Computed values

Within r²SCAN, the (111) surface of L12 NiPt3 (Pm-3m) is found to have an E$_{vac}$ − E$_F$ of 5.3 eV.

Within r²SCAN, Y$_6$RuSe$_5$ (#12) is found to have an attenuation length at a wavelength of 30.4 nm from time-dependent DFT of 19.8 nm, an attenuation length at a wavelength of 58.4 nm from time-dependent DFT of 27.5 nm, a reflectivity at 30.4 nm (TDDFT) of 1.19 % and a reflectivity at 58.4 nm (TDDFT) of 2.42 %.

Within r²SCAN, CdBe$_2$Te$_3$ (#9) is found to have a κ$_L$ along a at 300 K (BTE, r2SCAN) of 7.77 W/m-K, a lattice thermal conductivity along the b axis at 300 K (BTE, r2SCAN) of 7.09 W/m-K, a c-axis lattice thermal conductivity at 300 K from the Boltzmann transport equation with r2SCAN of 7.46 W/m-K, a Λ$_{50}$ at 300 K (phonon BTE, r2SCAN) of 216.6 nm, a lattice contribution to the thermal conductivity at 300 K (directional average, single isotope per element, r2SCAN + BTE) of 7.76 W/m-K and a τ$_{4ph}$⁻¹/τ$_{tot}$⁻¹ for heat-carrying modes (r2SCAN-BTE, T = 300 K) of 8.3 %.

Mg$_2$HgCdSe$_4$ (#121) (gap: HSE06, wavelength: 589, thickness: 500) was studied in r2SCAN with spin-orbit coupling, by independent particles and with the shift to HSE06's gap, at long wavelengths, where its independent-particle refractive index with SOC in the long-wavelength limit equals 2.39 and its Δn(ω→0) (IPA+SOC) equals 0.007.

Sr$_3$V$_2$O$_8$ (#166) was studied in r2SCAN+rVV10, where its ρ$_{calc}$ equals 4.54 g/cm^3, its energy relative to the most stable decomposition products equals -95 meV atom⁻¹ and its cohesive energy E$_c$ equals 6.14 eV/atom.

Cd$_2$ZnSe$_2$S (#36) was studied in HSE06, where its largest eigenvalue of the κ$_l$ tensor at 300 K (HSE06 + BTE) equals 6.43 W/m-K.

Sc$_6$Fe$_2$Hg (#71) was studied in r2SCAN, with a core hole, where its average Sc 2p3/2 binding energy (core-hole method) equals 398.22 eV and its largest Sc 2p3/2 core-level shift between any two sites equals 0.23 eV.

Within r²SCAN, TiFeAs (#189) is found to have a bulk modulus of 154 GPa.

Within HSE06, wolframite-type NiMoO$_4$ (remark: without scattering by spins) is found to have a 300 K lattice thermal conductivity (LTC) along a from the Peierls–Boltzmann equation using HSE06 of 6.11 W/m-K, a bb component of the lattice thermal conductivity tensor at 300 K (BTE with HSE06 force constants) of 4.43 W/m-K, a κ$_L$ along c at 300 K (HSE06, phonon BTE) of 9.63 W/m-K, a directionally averaged lattice thermal conductivity κ$_L$ of the isotopically pure crystal at 300 K from the HSE06 phonon BTE of 6.81 W/m-K and a largest eigenvalue of the κ$_l$ tensor at 300 K (HSE06 + BTE) of 9.66 W/m-K.

Within r2SCAN+rVV10, the (001) surface of Ba2ZnSe3 (Pnma) is found to have a surface energy γ of 0.6 J m⁻².

Within r2SCAN, from the optical spectrum, RuCu$_2$Ga$_7$ (#128) is found to have an ω$_p$,intra of 3.41 eV.

Nb$_4$N$_5$ (#87) was studied in r²SCAN, where its bulk modulus equals 290 GPa.

Within r²SCAN, ScInS$_3$ (#141) is found to have a calculated smallest direct band-gap energy E$_g$,dir of 1.85 eV.

Cs$_2$LiMnO$_4$ (#36) was studied in r2SCAN+U, where its modulus of elasticity in shear equals 13 GPa and its elastic modulus equals 34 GPa.

Tl$_2$CdGeTe$_4$ (#121) was studied in r²SCAN, where its modulus of elasticity in shear equals 11 GPa and its elastic modulus equals 29 GPa.

Within HSE06, BaLaCuTe$_3$ (#62) is found to have a valence band complexity factor N$_v$*K* from HSE06 of 1.1, a minimum effective mass of holes over all directions at the HSE06 level of 0.51 m_0, a largest principal hole effective mass (HSE06) of 0.77 m_0, a minimum same-k energy spacing between the topmost valence band and the next near the valence band maximum in HSE06 of 0.01 eV, an assured N$_v$*K* for holes (HSE06) of 1.1 and an assured HSE06 hole DOS effective mass of 0.67 m_0.

the chalcopyrite CuGaS$_2$(110) surface was studied in r²SCAN, where its surface energy γ equals 0.5 J m⁻².

Ga2Ge4O11 (P-1) was studied in DD-RSH-CAM with spin-orbit coupling, where its calculated bandgap energy equals 6.4 eV.

Within HSE06, Na$_2$CdTeS (#156) is found to have a calculated smallest direct band-gap energy E$_g$,dir of 2.21 eV.

In$_3$GaO$_6$ (#148) was studied in strained cells' levels (r2SCAN, without spin-orbit coupling), where its electron DP constant equals 6.2 eV.

Within r²SCAN, TaNi3Pt4 (I4/mmm) is found to have an rms electron velocity at the Fermi level of 2.64 10⁵ m/s, an intraband plasma frequency for a-axis polarisation of 3.09 eV, an ω$_p$,b of 3.09 eV and an unscreened plasma frequency along c of 2.28 eV.

Within HSE06, Ba4GaI3 (P2/c) is found to have a calculated bandgap energy of 0.0 eV.

Within r²SCAN, Y6In2N (Fm-3m) is found to have a modulus of elasticity in shear of 42 GPa.

CuAlSnS$_4$ (#74) was studied in AMSET without the carriers' screening of phonons (r2SCAN's bands fitted to HSE06's, with spin-orbit coupling), where its μ$_h$ (AMSET, 600 K) equals 10 cm²/(V s), its maximum p-type power factor at 600 K from AMSET equals 28.9 μW/(cm K²), its p-type Seebeck coefficient S (10¹⁹ cm⁻³, 600 K, AMSET) equals 555 μV K⁻¹, its peak p-type ZT at 600 K with an assumed lattice thermal conductivity equals 1.12, its hole mobility μ$_h$ at 600 K along the second-highest-mobility axis (AMSET) equals 9 cm²/(V s) and its polar optical phonon scattering rate of holes in the pure crystal at 600 K equals 173.5 per ps.